* Ti2CO (R-3m), N substituting for O, 1 in 7: DFT-PBEsol lattice constant a 3.005 Å, lattice constant c 14.97 Å, mean distance from the doped site to its 6 nearest neighbours 2.137 Å, change in volume per atom -0.313 %